Formula, Case, Method, Remark, "Monolayer thickness (from the uncoated surface's top atom to the molecules', not counting H) [Å]"
bare TiN(100), "ordered monolayer of the alkyne C8H6 (R-C≡CH → RCC* + ½ H2, R = phenyl), 4.48 molecules per nm², 2 per cell", rev-vdW-DF2, this kind of calculation missed its lab check, 6.9
bare rutile SnO2(110), "ordered monolayer of the thiol C11H24OS (R-SH → RS* + H*, R = 11-hydroxyundecyl, H* on a surface anion), 3.11 molecules per nm², 2 per cell", rev-vdW-DF2, this kind of calculation missed its lab check; sensitive to the slab's thickness, 8.7